Simulation summary

We ran LDA on the Y₈Al(101) surface [I4/mmm] (film thickness 8.7 Å) (remark: doubtful: it includes the strain energy of another functional's geometry) and found that its specific surface energy is 1.22 J/m².
When the Fe₃RhCo₂(110) surface [P4/mmm] (film thickness 8.1 Å) is calculated with PBEsol, the specific surface energy is 2.50 J/m².
When the Ta₃Nb₅(110) surface [P4/mmm] (film thickness 9.3 Å) is calculated with r2SCAN, the specific surface energy is 2.33 J/m².
We ran SevenNet-l3i5+D3(BJ) (machine-learned potential) on the RbKMnF₆(110) surface [F-43m] (film thickness 11.8 Å) and found that its specific surface energy is 0.29 J/m².
When the Cs₂Pt₃Te₄(110) surface [Fmmm] (film thickness 9.0 Å) is calculated with HSE06 (remark: doubtful: it includes the strain energy of another functional's geometry), the specific surface energy is 0.73 J/m².
When the (110) surface of Zr2Pt2GaBi [I-42d] (11.2 Å film) is calculated with LDA (remark: doubtful: it includes the strain energy of another functional's geometry), the specific surface energy is 1.80 J/m².
When the TaCuZn₂(110) surface [P4mm] (film thickness 4.0 Å) is calculated with HSE06 (remark: doubtful: it includes the strain energy of another functional's geometry), the specific surface energy is 1.60 J/m².
When the CeY₃S₆(010) surface [P2₁/m] (film thickness 7.8 Å) is calculated with PBEsol, the specific surface energy is 0.86 J/m².
We ran r2SCAN+rVV10 on the VMnRuCo(110) surface [F-43m] (film thickness 6.2 Å) (remark: doubtful) and found that its specific surface energy is 2.82 J/m².
We ran HISS on the AcHO₂(100) surface [P2₁] (film thickness 8.5 Å) (remark: doubtful: it includes the strain energy of another functional's geometry) and found that its specific surface energy is 0.52 J/m².
When the TiWNi₂Si₂(010) surface [P2₁/m] (film thickness 9.0 Å) is calculated with LDA (remark: doubtful: it includes the strain energy of another functional's geometry), the specific surface energy is 2.98 J/m².
We ran PET-OMat-S (machine-learned potential) on the (101) surface of Mn4Al3 [I4/mmm] (8.4 Å film) and found that its specific surface energy is 2.34 J/m².
When the AgInSTe(010) surface [Cc] (film thickness 8.6 Å) is calculated with PET-OMat-S+D3(BJ) (machine-learned potential), the specific surface energy is 0.47 J/m².
We ran MACE-MPA-0 (machine-learned potential) on the (110) surface of Fe3AlSi2 [P4/mmm] (5.8 Å film) and found that its specific surface energy is 1.88 J/m².
We ran EAM (force field) on the (101) surface of Co2CuAl4 [I4/mmm] (11.0 Å film) and found that its specific surface energy is 1.40 J/m².
We ran HSE06 on the (010) surface of Ir2Al8Ge [C2/m] (21.4 Å film) (remark: doubtful: it includes the strain energy of another functional's geometry) and found that its specific surface energy is 1.40 J/m².